We ran r2SCAN meta-GGA on the C interstitial in NbSi2 in P6_222 (energetically preferred site, C with 4 neighboring Si) and found that its lowest of the three local vibrational mode energies of C (host atoms fixed) is 48 meV, its intermediate ħω of the three localized C modes in a rigid host lattice is 52 meV and its highest of the three localised-mode energies of carbon (frozen host) is 66 meV.